Relaxed structures from a DFT study of an O vacancy near the interface of Al2O3 on Si(001)

They can include metastable forms and reference structures, such as a clean host or a free molecule. Learned potentials proposed many of the starting structures, and made any amorphous part.

A periodic cell (Al54H4O92Si104, charge +1, net moment 1 μB), relaxed in r2SCAN:
254
Lattice="10.8885 0 0 0 10.8885 0 0.0498 0.3116 31.9149" pbc="T T T"
O 1.478 4.274 0.038
O 4.058 7.106 0.086
Si 0.278 5.336 0.544
Si 5.119 5.93 0.536
Si 6.016 10.479 0.516
Si 8.387 2.608 0.554
Si 7.74 8.798 0.63
Si 10.72 0.459 0.684
Si 2.585 3.212 0.7
Si 3.075 8.274 0.707
Si 1.416 6.995 1.819
Si 6.82 6.996 1.827
Si 6.889 1.371 1.856
Si 9.586 4.2 1.866
Si 9.507 9.718 1.874
Si 1.449 1.573 1.958
Si 4.121 4.361 1.993
Si 4.328 9.702 2.003
Si 2.855 0.176 3.234
Si 5.532 2.865 3.162
Si 8.22 5.617 3.156
Si 0.05 8.341 3.171
Si 8.228 0.158 3.35
Si 0.02 2.881 3.316
Si 2.728 5.683 3.32
Si 5.559 8.287 3.368
Si 6.874 4.244 4.545
Si 4.169 1.558 4.599
Si 1.395 4.27 4.64
Si 9.572 6.981 4.557
Si 1.429 9.698 4.551
Si 9.583 1.526 4.681
Si 4.125 6.982 4.676
Si 6.896 9.662 4.702
Si 5.507 5.583 5.95
Si 0.084 0.149 5.963
Si 5.503 0.176 5.984
Si 2.781 2.896 5.963
Si 8.207 2.912 5.976
Si 0.032 5.633 5.968
Si 8.259 8.303 6.01
Si 2.76 8.358 5.978
Si 1.425 1.52 7.33
Si 6.861 1.539 7.347
Si 4.144 4.248 7.319
Si 9.572 4.265 7.336
Si 6.86 6.943 7.334
Si 1.409 6.985 7.334
Si 4.124 9.704 7.339
Si 9.618 9.688 7.336
Si 2.765 0.158 8.704
Si 8.244 0.163 8.684
Si 0.043 2.88 8.682
Si 5.486 2.899 8.689
Si 2.786 5.61 8.675
Si 8.218 5.605 8.708
Si 0.065 8.342 8.703
Si 5.492 8.323 8.681
Si 4.13 1.527 10.029
Si 1.414 4.246 10.025
Si 9.577 6.997 10.043
Si 6.874 9.684 10.033
Si 9.578 1.522 10.08
Si 6.856 4.242 10.057
Si 4.143 6.957 10.061
Si 1.404 9.69 10.084
Si 5.525 0.192 11.359
Si 2.753 2.861 11.38
Si 8.178 2.868 11.431
Si 0.05 5.626 11.362
Si 5.542 5.622 11.43
Si 2.766 8.309 11.415
Si 8.217 8.331 11.428
Si 0.036 0.15 11.463
Si 4.173 4.186 12.687
Si 9.539 4.304 12.695
Si 4.18 9.707 12.668
Si 1.408 1.528 12.798
Si 6.83 1.496 12.833
Si 1.386 6.943 12.774
Si 6.906 6.975 12.842
Si 9.527 9.69 12.838
Si 10.839 2.947 14.035
Si 2.83 5.527 13.994
Si 5.524 8.429 14.083
Si 2.851 11.005 14.066
Si 5.451 2.872 14.173
Si 8.271 5.578 14.219
Si 10.877 8.282 14.157
Si 8.151 0.151 14.258
Si 4.153 6.979 15.249
Si 1.44 4.195 15.334
Si 1.434 9.671 15.368
Si 9.498 1.659 15.5
Si 6.834 4.204 15.544
Si 4.091 1.491 15.573
Si 9.594 6.948 15.673
Si 6.765 9.683 15.692
Si 0.451 0.602 16.403
Si 2.123 2.293 16.558
Si 5.687 5.916 16.64
Si 2.668 8.13 16.608
Si 0.515 5.8 16.726
Si 7.973 2.723 17.033
Si 7.965 8.106 17.009
Si 5.598 0.428 17.066
O 1.571 7.005 17.161
O 6.845 6.914 17.313
O 6.975 1.379 17.506
H 0.136 0.373 17.849
H 4.876 5.379 17.75
O 3.587 8.706 17.798
O 2.049 2.359 18.234
O 0.43 5.018 18.167
O 8.507 8.784 18.372
O 8.334 3.304 18.48
O 5.2 0.361 18.711
Al 1.59 0.82 19.267
Al 0.97 3.575 19.265
O 1.486 9.998 19.263
Al 7.02 0.89 19.378
Al 3.7 8.229 19.445
O 8.769 0.604 19.648
O 5.403 7.573 19.61
O 2.411 4.615 19.666
Al 1.107 6.028 19.695
O 5.384 4.677 19.788
O 0.364 1.963 19.89
O 7.92 5.56 19.869
Al 8.622 9.634 19.913
Al 6.252 6.112 20.012
O 2.215 7.439 19.991
Al 7.691 3.718 20.138
O 10.656 7.225 20.07
O 6.58 2.281 20.312
Al 0.834 8.773 20.333
O 6.872 10.175 20.319
Al 4.455 11.058 20.379
O 2.919 1.023 20.452
Al 3.885 4.416 20.543
O 0.118 4.679 20.48
Al 9.105 6.616 20.684
O 4.258 9.369 20.695
Al 9.835 1.444 20.79
O 10.151 9.697 20.808
Al 6.001 8.701 20.921
O 8.02 8.091 21.007
O 9.086 3.045 21.214
O 4.138 3.037 21.621
O 6.127 6.55 21.782
O 5.192 0.712 21.925
Al 2.848 1.875 21.993
Al 5.853 2.474 22.043
O 3.434 5.507 21.971
O 6.949 4.004 22.061
Al 10.376 4.406 22.067
O 1.347 9.185 22.088
O 9.06 5.678 22.243
O 1.532 3.113 22.273
O 10.481 0.835 22.387
Al 10.576 9.862 22.575
O 6.195 9.089 22.712
Al 4.673 6.448 22.75
Al 8.084 8.392 22.813
O 7.37 1.609 22.914
Al 2.198 4.636 22.892
O 0.727 5.55 22.91
Al 6.628 10.886 22.894
Al 8.321 3.072 23.009
O 9.874 8.138 22.961
Al 7.203 5.519 23.077
O 2.121 0.942 23.291
O 8.319 10.14 23.276
Al 0.532 2.021 23.434
O 3.976 7.903 23.356
Al 2.422 8.727 23.369
O 10.083 3.246 23.451
Al 10.794 6.858 23.733
O 5.308 2.69 23.937
O 7.586 7.118 23.943
O 5.488 5.533 23.987
O 7.915 4.314 24.34
O 2.979 4.097 24.357
O 1.3 7.827 24.411
Al 4.89 9.169 24.37
O 10.675 10.037 24.511
O 5.741 10.777 24.526
O 3.162 9.852 24.573
Al 4.735 4.156 24.656
Al 8.986 10.379 24.887
Al 2.231 0.522 25.045
Al 5.125 1.41 25.092
O 1.044 2.094 25.21
O 10.211 6.123 25.23
Al 8.832 5.069 25.599
Al 7.292 7.615 25.589
O 3.487 1.617 25.688
Al 0.741 8.933 25.674
Al 2.312 3.2 25.833
O 5.617 8.263 25.801
O 8.37 9.006 25.809
O 8.556 0.617 26.171
O 4.472 4.255 26.433
O 1.334 10.469 26.397
O 1.843 4.963 26.459
O 7.729 6.156 26.497
O 5.913 2.019 26.557
O 9.871 4.284 26.813
Al 0.284 5.806 26.798
Al 3.436 5.668 26.986
O 0.536 7.693 26.957
Al 7.397 1.415 27.191
Al 8.2 9.778 27.462
O 2.66 2.929 27.701
Al 4.741 2.867 27.653
Al 5.464 8.22 27.663
Al 0.401 10.984 27.806
O 9.942 9.797 27.941
Al 9.685 3.081 28.046
O 7.261 8.358 27.959
O 7.986 2.697 28.194
O 7.035 10.947 28.235
O 5.688 6.568 28.332
Al 7.658 6.618 28.254
O 10.594 1.606 28.386
Al 10.633 8.192 28.481
O 4.665 9.465 28.469
O 0.536 5.371 28.6
O 9.417 6.982 28.629
O 4.413 1.408 28.757
O 3.322 5.289 28.795
O 5.607 3.806 28.924
Al 1.875 4.261 28.865
O 1.814 11.015 28.93
Al 2.689 1.624 28.955
Al 5.434 10.832 29.169
O 8.003 5.233 29.313
Al 4.979 5.405 29.434
Al 7.271 3.672 29.549
Al 9.859 5.492 29.644
O 9.989 3.624 29.707
O 0.668 8.628 29.8
O 1.656 2.771 29.905
Al 10.867 2.147 30.235
Al 1.458 9.989 30.367
O 5.704 11.018 30.865
O 0.429 0.463 31.028
O 5.523 5.529 31.042
O 7.565 3.16 31.144
O 10.372 6.097 31.172
H 8.202 8.745 31.152
H 3.45 2.9 31.531
O 2.668 9.64 31.488
O 9.815 2.018 31.875

A periodic cell (Al54H4O92Si104, charge +2), relaxed in r2SCAN:
254
Lattice="10.8885 0 0 0 10.8885 0 0.0498 0.3116 31.9149" pbc="T T T"
O 1.833 4.307 0.075
O 4.131 7.071 0.078
Si 8.452 2.592 0.54
Si 6.062 10.544 0.505
Si 0.495 5.326 0.608
Si 5.214 5.918 0.567
Si 7.792 8.844 0.609
Si 10.787 0.421 0.683
Si 3.183 8.278 0.685
Si 2.851 3.1 0.803
Si 9.67 4.216 1.802
Si 6.902 7.029 1.821
Si 6.963 1.391 1.88
Si 1.533 7.036 1.85
Si 9.559 9.722 1.891
Si 1.524 1.547 1.955
Si 4.408 9.714 1.998
Si 4.267 4.371 2.078
Si 8.316 5.644 3.132
Si 2.932 0.17 3.245
Si 5.646 2.867 3.227
Si 0.111 8.351 3.183
Si 0.109 2.899 3.287
Si 2.81 5.676 3.349
Si 8.295 0.167 3.365
Si 5.637 8.304 3.368
Si 4.242 1.556 4.614
Si 6.991 4.264 4.558
Si 9.65 6.984 4.565
Si 1.504 9.702 4.559
Si 9.659 1.549 4.666
Si 1.46 4.273 4.65
Si 4.208 7 4.681
Si 6.962 9.673 4.713
Si 5.593 5.595 5.947
Si 0.156 0.166 5.954
Si 5.568 0.178 6
Si 2.849 2.896 5.967
Si 8.298 2.923 5.989
Si 0.099 5.636 5.977
Si 8.327 8.309 6.009
Si 2.831 8.363 5.984
Si 1.49 1.527 7.333
Si 6.93 1.55 7.344
Si 4.216 4.257 7.309
Si 1.477 6.991 7.335
Si 6.93 6.955 7.339
Si 4.188 9.71 7.349
Si 9.685 9.702 7.325
Si 9.646 4.274 7.353
Si 2.824 0.162 8.707
Si 8.305 0.168 8.677
Si 0.111 2.883 8.688
Si 5.548 2.906 8.684
Si 2.854 5.615 8.668
Si 8.28 5.613 8.712
Si 5.556 8.33 8.683
Si 0.126 8.351 8.695
Si 4.188 1.535 10.025
Si 1.479 4.254 10.02
Si 9.637 7.009 10.039
Si 6.933 9.694 10.03
Si 9.633 1.526 10.073
Si 6.91 4.251 10.053
Si 4.201 6.965 10.056
Si 1.458 9.696 10.082
Si 5.577 0.197 11.355
Si 2.809 2.866 11.374
Si 8.226 2.868 11.419
Si 0.109 5.632 11.351
Si 5.592 5.629 11.423
Si 2.82 8.313 11.407
Si 8.27 8.338 11.421
Si 0.081 0.154 11.455
Si 4.221 4.196 12.678
Si 9.588 4.305 12.673
Si 4.229 9.711 12.662
Si 1.448 1.537 12.781
Si 6.874 1.507 12.827
Si 1.442 6.948 12.765
Si 6.954 6.982 12.83
Si 9.57 9.698 12.833
Si 10.876 2.949 14.023
Si 2.874 5.526 13.991
Si 2.887 11.017 14.044
Si 0.037 8.285 14.136
Si 5.569 8.428 14.077
Si 5.493 2.889 14.165
Si 8.315 5.574 14.191
Si 8.182 0.154 14.251
Si 4.207 6.969 15.245
Si 1.469 4.2 15.325
Si 1.477 9.68 15.344
Si 4.103 1.52 15.543
Si 9.53 1.663 15.488
Si 6.879 4.221 15.536
Si 9.636 6.94 15.629
Si 6.787 9.697 15.687
Si 0.483 0.601 16.38
Si 2.136 2.305 16.558
Si 2.708 8.13 16.572
Si 0.547 5.806 16.716
Si 5.746 5.929 16.658
Si 5.576 0.456 17.038
Si 7.995 2.722 17.019
Si 8.029 8.11 16.951
O 1.597 7.02 17.107
O 6.897 6.947 17.302
O 6.973 1.387 17.471
H 0.149 0.371 17.823
H 4.967 5.371 17.781
O 3.616 8.68 17.778
O 2.022 2.377 18.233
O 0.48 5.037 18.168
O 8.67 8.763 18.274
O 8.333 3.274 18.486
O 5.109 0.481 18.655
Al 1.555 0.813 19.244
O 1.467 9.988 19.229
Al 7.011 0.91 19.32
Al 0.924 3.556 19.276
Al 3.666 8.188 19.421
O 8.753 0.605 19.621
Al 1.056 5.992 19.742
O 5.339 7.47 19.675
O 2.333 4.58 19.812
Al 8.625 9.614 19.804
O 0.325 1.942 19.879
O 5.319 4.636 19.851
O 7.879 5.487 19.949
O 2.177 7.413 19.968
O 6.852 10.114 19.98
Al 7.693 3.661 20.144
Al 6.213 6.043 20.147
O 10.629 7.195 20.104
Al 4.402 0.215 20.317
O 6.567 2.252 20.341
Al 0.797 8.755 20.275
O 10.872 4.642 20.449
O 2.859 1.036 20.452
Al 3.839 4.411 20.637
O 4.24 9.405 20.568
Al 9.073 6.584 20.707
Al 5.984 8.778 20.731
Al 9.802 1.404 20.773
O 10.122 9.683 20.759
O 7.978 8.048 20.91
O 9.036 2.986 21.251
O 4.082 3.018 21.7
O 5.149 0.686 21.898
O 6.103 6.41 21.907
Al 2.798 1.827 22.021
O 1.315 9.144 22.033
Al 5.803 2.44 22.084
Al 10.301 4.316 22.06
O 3.391 5.526 22.078
O 6.915 3.943 22.167
O 1.447 3.038 22.277
O 9.063 5.691 22.33
O 10.411 0.763 22.369
O 6.244 9.098 22.455
Al 10.544 9.8 22.533
Al 7.944 8.396 22.749
Al 2.132 4.574 22.909
O 0.644 5.448 22.894
Al 4.653 6.445 22.871
O 9.751 8.147 22.895
O 7.249 1.545 23.02
Al 6.492 10.807 22.972
Al 8.236 3 23.093
Al 7.126 5.47 23.172
O 2.094 0.845 23.302
Al 2.318 8.56 23.297
Al 0.435 1.947 23.394
O 9.995 3.177 23.475
O 3.985 7.957 23.459
O 8.169 10.088 23.452
Al 10.582 6.758 23.604
O 7.469 7.146 23.979
O 5.232 2.698 24.061
O 5.382 5.527 24.172
O 2.91 3.931 24.326
O 1.174 7.656 24.275
O 7.851 4.291 24.443
O 10.689 9.96 24.477
O 5.432 10.656 24.534
Al 4.549 9.115 24.75
Al 4.591 4.145 24.824
O 2.766 9.608 24.792
Al 9.004 10.259 24.967
Al 2.027 0.47 25.071
Al 4.985 1.371 25.127
O 0.879 1.979 25.158
O 10.039 6.166 25.189
Al 7.175 7.622 25.619
Al 0.917 8.895 25.556
O 3.343 1.489 25.713
Al 2.155 3.075 25.738
Al 8.721 5.113 25.682
O 5.496 8.25 26.036
O 8.272 8.972 25.964
O 8.62 0.559 26.236
O 1.653 4.934 26.166
O 5.922 1.95 26.55
O 1.186 10.456 26.459
O 4.183 4.115 26.637
Al 0.241 5.861 26.624
O 7.626 6.203 26.599
O 9.838 4.422 26.909
O 0.607 7.685 26.87
Al 7.448 1.413 27.175
O 2.174 2.903 27.59
Al 8.188 9.783 27.593
Al 4.944 2.895 27.694
Al 2.48 4.682 27.679
Al 5.499 8.271 27.918
Al 0.36 10.956 27.883
Al 9.771 3.069 27.993
O 8.041 2.756 28.12
O 9.913 9.767 28.078
O 7.28 8.401 28.246
O 7.005 11.012 28.278
Al 7.668 6.659 28.352
Al 10.736 8.196 28.401
O 10.522 1.555 28.466
O 0.863 5.307 28.547
O 5.642 6.614 28.514
O 9.559 6.929 28.556
O 4.628 9.567 28.558
O 4.312 1.582 28.758
Al 2.553 1.821 28.924
O 5.76 3.865 28.917
O 1.818 11.12 28.953
Al 5.375 10.977 29.196
O 3.232 5.002 29.294
O 8.094 5.313 29.433
Al 7.405 3.711 29.545
Al 4.975 5.36 29.526
Al 9.956 5.46 29.502
O 10.035 3.646 29.656
O 0.853 8.6 29.68
O 1.594 2.815 30.111
Al 1.605 4.689 30.145
Al 10.837 2.082 30.236
Al 1.555 9.992 30.324
O 0.159 5.777 30.901
O 5.691 11.161 30.883
O 0.429 0.373 31.032
O 7.659 3.104 31.11
O 5.611 5.45 31.115
H 8.285 8.773 31.143
O 2.742 9.62 31.467
H 3.666 2.815 31.59
O 9.878 1.998 31.874

A periodic cell (Al54H4O92Si104, charge +2), relaxed in r2SCAN:
254
Lattice="10.8885 0 0 0 10.8885 0 0.0498 0.3116 31.9149" pbc="T T T"
O 1.438 4.225 0.08
O 4.038 7.095 0.112
Si 8.381 2.58 0.541
Si 0.244 5.296 0.541
Si 5.101 5.911 0.519
Si 6.019 10.429 0.502
Si 7.744 8.754 0.629
Si 10.712 0.453 0.661
Si 2.564 3.173 0.695
Si 3.052 8.261 0.711
Si 6.88 1.338 1.838
Si 1.394 6.964 1.804
Si 6.805 6.966 1.824
Si 9.564 4.165 1.875
Si 9.508 9.695 1.856
Si 1.435 1.544 1.965
Si 4.107 4.332 1.975
Si 4.323 9.675 2.004
Si 5.519 2.832 3.144
Si 2.846 0.147 3.233
Si 8.202 5.586 3.158
Si 0.037 8.313 3.162
Si 8.22 0.127 3.334
Si 0.008 2.853 3.32
Si 2.712 5.654 3.306
Si 5.55 8.255 3.369
Si 6.853 4.213 4.533
Si 9.557 6.957 4.544
Si 1.417 9.668 4.54
Si 4.157 1.535 4.588
Si 1.381 4.247 4.632
Si 9.566 1.495 4.67
Si 4.107 6.953 4.663
Si 6.887 9.638 4.689
Si 5.492 5.551 5.948
Si 0.071 0.118 5.96
Si 5.49 0.151 5.982
Si 2.769 2.871 5.962
Si 8.191 2.883 5.974
Si 0.016 5.611 5.968
Si 2.746 8.332 5.978
Si 8.248 8.276 6.01
Si 1.407 1.496 7.316
Si 6.844 1.515 7.338
Si 4.126 4.224 7.314
Si 9.552 4.242 7.326
Si 6.842 6.919 7.32
Si 1.391 6.964 7.326
Si 4.109 9.681 7.33
Si 9.603 9.664 7.329
Si 2.748 0.136 8.71
Si 8.228 0.14 8.688
Si 0.027 2.855 8.684
Si 5.472 2.875 8.698
Si 2.769 5.586 8.68
Si 8.199 5.583 8.715
Si 0.05 8.318 8.714
Si 5.479 8.298 8.686
Si 4.111 1.507 10.026
Si 1.392 4.226 10.016
Si 9.555 6.976 10.041
Si 6.859 9.663 10.025
Si 9.56 1.501 10.073
Si 6.838 4.221 10.057
Si 4.125 6.935 10.055
Si 1.387 9.672 10.084
Si 5.51 0.168 11.368
Si 2.732 2.843 11.392
Si 8.166 2.849 11.448
Si 0.031 5.601 11.374
Si 2.753 8.286 11.428
Si 8.2 8.315 11.445
Si 10.902 0.131 11.478
Si 5.517 5.598 11.45
Si 4.146 4.164 12.696
Si 9.526 4.284 12.706
Si 4.169 9.681 12.669
Si 1.385 1.513 12.798
Si 6.812 1.477 12.829
Si 1.365 6.925 12.773
Si 6.887 6.954 12.843
Si 9.503 9.681 12.848
Si 2.798 5.508 14.029
Si 10.821 2.929 14.075
Si 5.513 8.416 14.117
Si 2.837 10.983 14.068
Si 5.428 2.849 14.189
Si 8.255 5.559 14.241
Si 10.86 8.262 14.174
Si 8.127 0.139 14.289
Si 4.14 6.955 15.254
Si 1.429 4.164 15.373
Si 1.41 9.67 15.357
Si 9.471 1.645 15.524
Si 6.812 4.183 15.535
Si 4.077 1.454 15.564
Si 9.581 6.928 15.678
Si 6.746 9.679 15.719
Si 0.417 0.575 16.441
Si 2.132 2.252 16.601
Si 2.658 8.137 16.625
Si 5.664 5.89 16.664
Si 0.505 5.789 16.777
Si 7.958 8.089 17.043
Si 5.564 0.421 17.13
Si 7.926 2.716 17.072
O 1.557 7.01 17.123
O 6.839 6.892 17.264
O 6.931 1.379 17.515
H 0.071 0.258 17.849
H 4.879 5.344 17.785
O 3.592 8.72 17.783
O 2.203 2.33 18.249
O 0.423 5.022 18.209
O 8.506 8.75 18.393
O 8.264 3.355 18.482
O 5.161 0.358 18.748
O 1.496 10.015 19.241
Al 1.608 0.835 19.321
Al 1.055 3.612 19.269
Al 6.998 0.873 19.448
Al 3.744 8.25 19.448
O 5.447 7.62 19.547
O 8.758 0.606 19.601
O 2.497 4.657 19.588
O 0.322 2.034 19.657
O 5.414 4.694 19.821
Al 1.165 6.031 19.787
O 7.913 5.619 19.861
Al 8.629 9.631 19.943
Al 6.248 6.158 20.024
O 2.249 7.462 19.971
O 10.691 7.191 20.095
Al 7.61 3.781 20.172
O 6.563 2.293 20.327
Al 0.854 8.775 20.335
O 6.883 10.146 20.32
O 2.884 1.022 20.532
Al 4.423 11.058 20.454
Al 9.815 1.596 20.626
Al 3.901 4.417 20.579
O 0.276 4.654 20.582
Al 9.115 6.633 20.713
O 4.277 9.358 20.721
O 10.171 9.629 20.778
Al 6.026 8.667 20.996
O 8.075 8.11 21.081
O 9.058 3.127 21.163
O 4.131 3.024 21.625
O 6.075 6.665 21.756
O 5.217 0.717 21.942
O 10.624 0.924 22.022
O 3.396 5.494 21.997
Al 2.825 1.889 22.083
Al 5.838 2.495 22.084
O 6.925 4.062 22.054
O 1.383 9.209 22.075
Al 10.424 4.422 22.151
O 9.078 5.687 22.237
O 1.534 3.093 22.392
Al 10.645 10.028 22.499
Al 4.638 6.47 22.749
O 6.229 9.124 22.761
O 7.352 1.664 22.919
Al 8.189 8.459 22.888
Al 6.655 10.919 22.936
Al 8.318 3.108 22.989
Al 2.168 4.635 22.983
O 0.71 5.592 23.041
Al 7.225 5.569 23.109
O 9.98 8.302 23.143
O 2.187 0.843 23.327
O 3.985 7.967 23.283
O 8.348 10.227 23.258
O 10.063 3.153 23.443
Al 2.425 8.777 23.385
Al 0.427 1.793 23.507
Al 10.875 6.981 23.916
O 5.285 2.733 23.96
O 5.501 5.566 23.954
O 7.653 7.148 23.952
O 10.752 10.818 24.222
O 7.953 4.349 24.321
Al 4.973 9.153 24.341
O 2.992 4.151 24.439
O 1.416 7.866 24.518
O 5.72 10.808 24.523
Al 4.762 4.216 24.709
O 3.177 9.71 24.776
Al 9.147 10.487 24.836
Al 2.146 0.45 25.09
Al 5.089 1.427 25.095
O 1.054 2.056 25.276
O 10.258 6.158 25.349
Al 8.876 5.064 25.607
Al 7.431 7.674 25.633
O 3.457 1.557 25.671
O 5.721 8.274 25.727
O 8.571 9.047 25.705
Al 2.34 3.145 25.848
Al 1.948 8.492 26.119
O 8.576 0.6 26.204
O 1.404 10.256 26.421
O 4.525 4.357 26.469
O 7.753 6.128 26.47
O 5.9 2.029 26.555
O 1.833 4.843 26.629
O 9.875 4.241 26.826
Al 0.282 5.758 26.916
Al 3.406 5.827 26.949
Al 7.374 1.393 27.188
O 0.824 7.544 27.16
Al 8.288 9.804 27.365
Al 5.471 8.192 27.562
O 2.811 2.875 27.692
Al 4.765 2.911 27.666
O 7.328 8.337 27.741
Al 0.433 10.902 27.755
Al 9.685 3.009 28.022
O 9.978 9.748 27.977
O 7.978 2.666 28.193
Al 7.692 6.603 28.212
O 7.072 10.906 28.223
O 10.64 1.554 28.338
O 5.773 6.604 28.362
O 4.711 9.437 28.422
Al 10.692 8.157 28.495
O 9.478 6.924 28.559
Al 1.946 4.248 28.7
O 0.526 5.275 28.688
O 4.484 1.387 28.791
O 3.353 5.337 28.768
Al 2.754 1.583 28.946
O 5.633 3.816 28.944
O 1.843 10.98 28.924
Al 5.48 10.796 29.137
O 8.021 5.231 29.317
Al 5.003 5.426 29.398
Al 7.299 3.663 29.541
Al 9.86 5.429 29.641
O 9.937 3.537 29.709
O 1.691 2.767 29.83
O 0.627 8.609 29.891
Al 10.923 2.123 30.16
Al 1.457 9.978 30.364
O 5.723 10.931 30.858
O 0.451 0.477 31.024
O 5.508 5.532 31.034
O 7.535 3.166 31.163
O 10.307 6.045 31.197
H 8.203 8.688 31.158
H 3.418 2.844 31.536
O 2.651 9.651 31.521
O 9.798 1.994 31.895
